Computed values

[r2SCAN] half-Heusler HfNiSn (F-43m), Al substituting for Sn, 1 in 8: a-axis length = 6.054 angstrom, ⟨dNN⟩ (dopant site, 4-fold coordination) = 2.579 angstrom, volume change per atom = -0.779 %
[GFN1-xTB (tight binding)] 3R-MoSeS (R3m) (remark: doubtful: it relaxed to a cell whose proportions differ from the given one's by over 8%): isotropic shear modulus μ (Hill approximation) = 28.42 GPa, VRH Young's modulus = 71.73 GPa, second-order elastic constant C11 = 140.2 GPa, second-order elastic constant C12 = 35.60 GPa, second-order elastic constant C13 = 10.98 GPa, second-order elastic constant C33 = 80.45 GPa
[MACE-MPA-0 (machine-learned potential)] Ga3AlAs4 (P3m1), Hg substituting for Al, 1 in 4: energy of substitution = 1.65 eV
[PBE] ordered Sn0.5Ge0.5S2, V_Sn^{×} in a sheet, 24-atom cell: thickness excluding van der Waals radii = 3.323 angstrom, average outward movement of the atoms coordinating the defect site = -0.737 angstrom, maximum change in position of a host atom = 1.005 angstrom